Calculated properties

Crystal & Symmetry & Case & Theory & Remark & Result & expt. \\
\hline
Ge4Ta3Zr2 & P21/c & - & r2SCAN & - & shear modulus G 101 GPa; modulus of elasticity in tension 253 GPa & - \\
CuHo5S4 & C2/m & - & r2SCAN & 4f levels left out & theoretical bandgap 0.00 eV & - \\
O2Po & Fm-3m & - & r2SCAN & - & calculated density 9.87 g/cm3; formation energy with respect to competing phases 73 meV atom⁻¹; E_coh per atom 3.63 eV atom⁻¹ & density = 8.9 g/cm³ (cubic, 298 K) \\
La3OZn & Imma & - & r2SCAN+rVV10 & - & elongation of the Wulff shape 1.04; flatness of the Wulff construction 1.01; Wulff area fraction of the main facet family 18 %; average surface energy γ_avg of the Wulff particle 1.094 J m⁻²; E_f of a 5 nm nanoparticle -1.168 eV atom⁻¹; sphericity Ψ of the equilibrium particle shape 0.97 & - \\
orthorhombic CoLa2O4 & - & - & r2SCAN & - & largest atomic magnetic moment 2.38 μB; μ_0M_s 0.00 T; FM stabilisation energy against the most favourable competing order -101 meV per magnetic atom & ordered moment = 2.9 μB (for Co) \\
BaMg2Sb2 & P-3m1 & (10-11) slab & r2SCAN & - & ionization potential 3.90 eV & - \\
Nd3MoO7 & P212121 & - & HSE06 & - & calculated density 6.78 g/cm3; formation energy with respect to competing phases 18 meV atom⁻¹ & - \\
N32Sr32TiV7 & P1 & - & r2SCAN & - & average volume per atom 18.6 A^3/atom & - \\
AgTe5 & Cmcm & (021) surface & r2SCAN & - & WF 4.72 eV & - \\
Br2ClRb3 & I4/mmm & - & G₀W₀@r2SCAN & - & theoretical G0W0 band gap 7.55 eV & - \\
Mo7Nb3 & C2/m & (110) slab & r2SCAN+rVV10 & - & WF 4.17 eV & - \\
Ag16Cd7Ge8Se24Te8W & P1 & - & r2SCAN+rVV10 & - & compression modulus 33 GPa & - \\